Computed values

| compound | case | theory | remark | E_ads (negative for stable adsorption) [eV] |
|---|---|---|---|---|
| RuCp2 adsorbed on hydroxylated wurtzite ZnO(10-10), with 3.0 terminal OH, 3.0 bridging OH and 3.0 H2O per nm² | not dissociated, surface concentration 0.75E14 cm-2 | ωB97M-V//r2SCAN+rVV10 | not checked against measurements | -0.75 |